Crystal & Symmetry & Case & Theory & Calculated band gap [eV] \\
\hline
Rb$_{5}$Cl$_{4}$I & C2/m, monoclinic & - & DFT (r2SCAN) & 4.48 \\
SnCd2HgS4 & I-4 & - & optB86b-vdW & 0.83 \\
La$_{4}$CoCl$_{5}$ & C2/m, monoclinic & - & hybrid DFT (HSE06) & 0.57 \\
Cd3S2Te & Fdd2 & - & DFT (PBEsol) & 0.69 \\
Ag$_{5}$Sn & Cmmm, orthorhombic & - & DFT (LDA) & 0.00 \\
BaCa2Sn & Cmcm & (001) surface, 18.0 Å film & HSE03+SOC & 0.00 \\
(010) CdGe$_{2}$O$_{5}$ surface & P$\bar{1}$, triclinic & 9.9 Å film & HSEsol & 3.25 \\
NbIrIn & P$\bar{6}$2m, hexagonal & - & DFT (r2SCAN) & 0.00 \\